First-principles data

We ran r2SCAN ΔSCF on r2SCAN+rVV10 geometries on a surface Si atom (bonded to 3 Si, and to C of the adsorbate; 1.5 Å below the adsorbate-free surface's top heavy atom) beside reacted AlMe3 (split into C2H7AlO (with OH from the slab, on O) and CH3 (on Si)) on dimerized Si(100) (2×1) fully covered by OH/H pairs, one per dimer, with the OH groups in line along one side of the row (coverage 0.85 per nm²) (remark: its lab check passed, but had no case like this; other products may be lower) and found that its Si 2p3/2 core-electron binding energy (CEBE) from the adsorbate-free substrate's vacuum level on a scale anchored to one measured line is 103.87 eV, its Si 2p3/2 binding energy shift relative to the substrate peak is 0.30 eV, its Si 2p3/2 BE shift from the substrate line (initial-state part only) is 0.05 eV and its Si 2p3/2 final-state shift vs. the substrate line is 0.25 eV.

When a surface Si atom (bonded to O and 2 C, and to N of the adsorbate; 1.2 Å below the adsorbate-free surface's top heavy atom) beside reacted Sn(NMe2)4 (split into C4H12N2Sn (with no bond to the surface), C2H6N (on Si) and C3H9N (with CH3 from the slab, with no bond to the surface)) on α-cristobalite SiO2(101) with 2.4 OSiMe3 and 2.4 OH per nm² (coverage 0.61 per nm²) is calculated with PBEsol ΔSCF on r2SCAN+rVV10 geometries (remark: its lab check passed, but had no case like this; one of several forms of this termination; other products may be lower), the Si 2p3/2 core-electron binding energy (CEBE) from the adsorbate-free substrate's vacuum level on a scale anchored to one measured line is 105.57 eV and the Si 2p3/2 binding energy shift relative to the substrate peak is -2.01 eV.